HSE06 predicts that 8H-silicon carbide has a computed electronic band gap of 2.6 eV. In experiments on it, the band gap is 2.86 eV (8H, indirect, exciton gap).
HSE06 gives Ta5Cr4Al [P4/mmm] a computed electronic band gap of 0.0 eV.